We ran MACE-MPA-0 (machine-learned potential) on TiNi2Ge in P63/mmc and found that its elastic modulus C44 is 60.30 GPa, its Poisson's ratio from the Hill-averaged bulk and shear moduli is 0.303, its isotropic aggregate V_P is 6.083 km/s, its polycrystalline transverse sound velocity is 3.236 km/s and its elastic Debye temperature θ_D is 455.0 K. We ran GW (G₀W₀@r2SCAN) on Na2CaCd2Te4 in C2/m and found that its computed energy band gap is 2.34 eV. We ran r2SCAN meta-GGA on Cu3Au-type TiPt3 and found that its DOS within ~0.2 eV of E_F is 0.353 states/eV per atom and its mean carrier speed at the Fermi energy is 2.838 10⁵ m/s. We ran B3LYP on monoclinic WO3 in P21/c (-3% uniaxial strain along [100]) (remark: doubtful) and found that its minimum optical phonon frequency ω_min at the Γ point (imaginary modes negative) is 23.46 cm-1. When Na2LiN9 in C2/m is calculated with r2SCAN meta-GGA, the mass density is 1.921 g/cm3, the mean nearest-neighbour distance is 1.474 Å, the unit-cell edge length a is 5.966 Å, the unit-cell parameter b is 10.61 Å, the lattice constant c is 5.081 Å and the β (conventional cell) is 105.8 °. We ran PET-MAD-S 1.6 (machine-learned potential) on Cu2SnS2Se in Imm2 and found that its arithmetic mean of the Voigt and Reuss shear moduli is 25.99 GPa, its Hill Young's modulus E_H is 69.09 GPa, its Poisson's ratio from the Hill-averaged bulk and shear moduli is 0.329, its isotropic aggregate V_P is 4.464 km/s, its polycrystalline transverse sound velocity is 2.252 km/s and its elastic Debye temperature θ_D is 272.5 K. When VGe in P213 (on the lattice of RuGe) is calculated with r2SCAN meta-GGA, the DOS within ~0.2 eV of E_F is 0.487 states/eV per atom. We ran PET-OMat-S (machine-learned potential) on CuAsSe in P-3m1 and found that its arithmetic mean of the Voigt and Reuss shear moduli is 18.56 GPa, its Hill Young's modulus E_H is 50.78 GPa, its elastic modulus C11 is 90.90 GPa, its elastic modulus C12 is 59.94 GPa, its elastic modulus C13 is 40.43 GPa and its elastic modulus C33 is 113.9 GPa. When MgZn4S3Se2 in R3m is calculated with HSE06 hybrid DFT, the computed direct gap E_g,dir is 2.679 eV. We ran PET-OMAD-S (machine-learned potential) on CaSn2S3 in I4/mmm (+1.5% uniaxial strain along [100]) and found that its average volume per atom is 23.5 Å³/atom. We ran optB88-vdW on Sr3STe2 in P-3m1 and found that its computed direct gap E_g,dir is 2.599 eV. When CsSrInI6 in P312 is calculated with r2SCAN+D3(BJ), the computed energy band gap is 2.25 eV. When InGeScTe3 in C2 is calculated with r2SCAN meta-GGA, the unit-cell edge length a is 7.470 Å, the unit-cell parameter b is 13.58 Å, the lattice constant c is 4.204 Å, the mass density is 5.794 g/cm3, the mean nearest-neighbour distance is 2.935 Å and the average distance d_avg from Sc to the 6 nearest atoms is 2.991 Å. We ran PET-OMat-S (machine-learned potential) on Ba3SrPb2S8 in C2 and found that its bulk elastic modulus is 27 GPa. We ran AM05 on Mg3Zn3Se4Te2 in P3m1 (remark: doubtful: it includes the strain energy of another functional's geometry) and found that its ΔE_f is -0.82 eV/atom. When RbAgSe in P63/mmc is calculated with r2SCAN meta-GGA, the ΔE_f is -0.82 eV/atom. We ran PBEsol+U on BaLaTi2O5 in P4/mmm and found that its DOS within ~0.2 eV of E_F is 0.365 states/eV per atom. When LaAlSb2S6 in R3m is calculated with DFT-LDA, the CBM effective mass is 0.34 m0. We ran DFT (PBEsol) on Pb2Sn2SeSTe2 in Pm and found that its ΔE_f is -0.40 eV/atom. When Al3BAs4 in Pmm2 (on the lattice of Al3BP4) is calculated with HSE06 hybrid DFT, the computed direct gap E_g,dir is 1.221 eV. We ran GW (G₀W₀@HSE06) on CsLi2P in R-3m and found that its computed direct gap E_g,dir is 1.920 eV. We ran vdW-DF-cx on Li6YLuAs4 in C2/m (+2% biaxial strain in the (100) plane) (remark: doubtful: the gap is so narrow that the bands may be crossed or inverted) and found that its computed energy band gap is 0.11 eV. When Ti2CuGe in P4/mmm is calculated with optPBE-vdW, the computed energy band gap is 0.00 eV. We ran r2SCAN meta-GGA on Al5As2Sb3 in R-3m (-3% biaxial strain in the (11-20) plane, other dimensions held) and found that its minimum optical phonon frequency ω_min at the Γ point (imaginary modes negative) is 53.29 cm-1. We ran r2SCAN+D4 on RbClF2 in R-3m (on the lattice of CsClF2) and found that its computed energy band gap is 4.00 eV. We ran HSE06 hybrid DFT on SnTaNbO6 in Cm (-0.5% biaxial strain in the (001) plane) and found that its computed direct gap E_g,dir is 3.929 eV, its strain energy is 0.340 meV/atom and its direction-averaged in-plane stress σ_ip (positive for tension) is -0.763 GPa. We ran DFT-LDA on Li2TeI6 in P-31m and found that its ΔE_f is -0.98 eV/atom. We ran HSE06 hybrid DFT on V5Ni in Cmmm (at 6 GPa) and found that its DOS within ~0.2 eV of E_F is 0.774 states/eV per atom. When Nb8Al in Fmmm is calculated with PBEsol+DMFT, the maximum PM-phase persistent d-shell moment is 0.136 μ_B, the max. instantaneous d moment is 1.747 μ_B and the quasiparticle mass renormalization is 1.118. We ran r2SCAN meta-GGA on Pt2CdZn in Pmmm and found that its DOS within ~0.2 eV of E_F is 0.208 states/eV per atom, its mean carrier speed at the Fermi energy is 11.02 10⁵ m/s, its direction-averaged Drude plasma frequency is 6.969 eV and its bulk resistivity × MFP, directional mean is 12.57 10⁻¹⁶ Ω m². We ran PET-OMAD-S+D3(BJ) (machine-learned potential) on Al3PAs2 in P63mc and found that its minimum optical phonon frequency ω_min at the Γ point (imaginary modes negative) is 42.35 cm-1, its direction-averaged lattice contribution to the thermal conductivity at 300 K is 34.85 W/m·K, its basal-plane (⊥ c) lattice thermal conductivity at T = 300 K is 38.23 W/m·K, its lattice thermal conductivity κ_L along c at 300 K is 28.10 W/m·K and its orientation-averaged phonon thermal conductivity at 300 K for isotopically pure material is 34.85 W/m·K. When FeAl in Pm-3m is calculated with HSE06 hybrid DFT, the magnetic moment is 0.43 μB/atom.